Crystal & System & Functional & Remark & Result \\
\hline
silicon & Fe-H pair (Feᵢ–Hᵢ), Q = 0, S = 3/2, point group ~Cs & PBEsol on HSE06 geometries & - & net spin on all the Fe atoms 2.16 electrons; net spin on all the H atoms 0.02 electrons; net spin on all the Si atoms 0.82 electrons \\
rutile titania & Ti-site Fe, spin-3/2 center with charge +1 and roughly C_2v symmetry & DD-PBE0 on HSE06 geometries & this charge is never the stable one; the ground state is unsure & net spin on all the Fe atoms 2.54 electrons; net spin on all the O atoms 0.45 electrons; net spin on all the Ti atoms 0.01 electrons \\